Calculated properties

Compound	System	Theory	Remark	log10 of the rate constant for desorption in s⁻¹ at 200 °C	log10 of the rate constant for desorption in s⁻¹ at 300 °C	log10 of the rate constant for desorption in s⁻¹ at 400 °C
atomic Cl adsorbed on Al-terminated γ-TiAl(110)	-	detailed balance with unit sticking on rev-vdW-DF2	this method missed its lab check on binding energies	-24.0	-17.4	-12.7
SiCl4 adsorbed on Si-terminated TaSi2(10-12)	-	detailed balance with unit sticking on optB88-vdW//rev-vdW-DF2	the same calculation in rev-vdW-DF2 missed its lab check on binding energies	10.7	11.5	12.0
CH2NH adsorbed on Si-terminated hexagonal MoSi2(10-11)	-	detailed balance with unit sticking on rev-vdW-DF2	this method missed its lab check on binding energies	-3.6	0.1	2.8
cyclo[CH(SiH3)CHCHCHCH](ads) on NiSi2(111), Si-terminated	-	detailed balance with unit sticking on r²SCAN+rVV10//rev-vdW-DF2	the same calculation in rev-vdW-DF2 missed its lab check on binding energies	3.2	5.8	7.6
CF2CO/Ir(211)	-	detailed balance with unit sticking on optB88-vdW//rev-vdW-DF2	the same calculation in rev-vdW-DF2 missed its lab check on binding energies	-15.3	-9.3	-5.1
Al(CH3)2F/Mo(110)	-	detailed balance with unit sticking on optB88-vdW//rev-vdW-DF2	the same calculation in rev-vdW-DF2 missed its lab check on binding energies; a pose with a barely broken bond is lower; some starts fell apart, so it may be short-lived	-0.3	2.9	5.0
Ru(chd)(CO)3 adsorbed on Ru(10-11)	chd: 1,3-cyclohexadiene	detailed balance with unit sticking on RPBE//rev-vdW-DF2	the same calculation in rev-vdW-DF2 missed its lab check on binding energies; some starts fell apart, so it may be short-lived	2.3	5.3	7.5
(CH3)2NNH2/W(110)	-	detailed balance with unit sticking on r²SCAN+rVV10//rev-vdW-DF2	the same calculation in rev-vdW-DF2 missed its lab check on binding energies	-3.8	-0.1	2.5
AlH(CH3)Cl on the mixed aluminum/iridium-terminated IrAl (110) surface	-	detailed balance with unit sticking on r²SCAN+rVV10//rev-vdW-DF2	the same calculation in rev-vdW-DF2 missed its lab check on binding energies; a bond is so stretched that an adsorbate may be little more than its pieces	-18.4	-12.2	-7.9
N2/Rh(111)	-	detailed balance with unit sticking on r²SCAN+rVV10//rev-vdW-DF2	the same calculation in rev-vdW-DF2 missed its lab check on binding energies; the slab's lower magnetic state isn't used	7.8	9.0	9.9
CH3CH(CH3)NCHCHNC(CH2)CH3 adsorbed on Ni/Si-terminated NiSi(111)	-	detailed balance with unit sticking on optB88-vdW//rev-vdW-DF2	the same calculation in rev-vdW-DF2 missed its lab check on binding energies	-23.5	-15.7	-10.3
N2 on the mixed aluminum/cobalt-terminated CoAl (110) surface	-	detailed balance with unit sticking on rev-vdW-DF2	this method missed its lab check on binding energies	6.2	7.8	8.9
C2H6 surface species on an WSi2(112) slab (tetragonal, Si-terminated)	-	detailed balance with unit sticking on rev-vdW-DF2	this method missed its lab check on binding energies	11.8	12.0	12.2
HCHO on the mixed aluminum/scandium-terminated Al3Sc (111) surface	-	detailed balance with unit sticking on optB88-vdW//rev-vdW-DF2	the same calculation in rev-vdW-DF2 missed its lab check on binding energies	-5.9	-1.9	0.9
ZnCl2 adsorbed on Ni(111)	-	detailed balance with unit sticking on rev-vdW-DF2	this method missed its lab check on binding energies; some starts fell apart, so it may be short-lived	-2.0	1.0	3.1
cyclo[CH2CH2CH2CHCH](ads) on Al3Ta(110), Al-terminated	-	detailed balance with unit sticking on rev-vdW-DF2	this method missed its lab check on binding energies	11.4	12.5	13.2
AlH2(acac) adsorbed on Al/Ni-terminated NiAl(110)	acac: acetylacetonate	detailed balance with unit sticking on optB88-vdW//rev-vdW-DF2	the same calculation in rev-vdW-DF2 missed its lab check on binding energies	-1.1	2.2	4.5
Al(CH3)2Cp adsorbed on Al-terminated θ-CuAl2(001)	-	detailed balance with unit sticking on optB88-vdW//rev-vdW-DF2	the same calculation in rev-vdW-DF2 missed its lab check on binding energies	9.1	11.0	12.2
CoI2 on the mixed cobalt/silicon-terminated CoSi (100) surface	-	detailed balance with unit sticking on rev-vdW-DF2	this method missed its lab check on binding energies	-29.0	-20.9	-15.1
adsorbed NbBr3 on Si-terminated NbSi2(10-12)	-	detailed balance with unit sticking on optB88-vdW//rev-vdW-DF2	the same calculation in rev-vdW-DF2 missed its lab check on binding energies; the surface itself rearranges	-27.9	-19.8	-14.1
SiI3N(CH3)2 adsorbate on (021)-oriented C49 TiSi2 terminated by its Si plane (lattice constants a < c < b)	-	detailed balance with unit sticking on rev-vdW-DF2	this method missed its lab check on binding energies; some starts fell apart, so it may be short-lived	9.6	11.1	12.1
SiF2 adsorption on Si-terminated MnP-type RhSi(011), axes ordered b < a < c	-	detailed balance with unit sticking on optB88-vdW//rev-vdW-DF2	the same calculation in rev-vdW-DF2 missed its lab check on binding energies	-8.0	-3.7	-0.7
Al(CH3CH(CH2)CH3)I2(ads) on Al3Ti(110) with outermost Al layer	-	detailed balance with unit sticking on optB88-vdW//rev-vdW-DF2	the same calculation in rev-vdW-DF2 missed its lab check on binding energies; an adsorbate has partly split; some starts fell apart, so it may be short-lived	-4.3	-0.4	2.3
adsorbed CoF2 on Si-terminated CoSi2(111)	-	detailed balance with unit sticking on r²SCAN+rVV10//rev-vdW-DF2	the same calculation in rev-vdW-DF2 missed its lab check on binding energies; some starts fell apart, so it may be short-lived	-16.0	-10.3	-6.3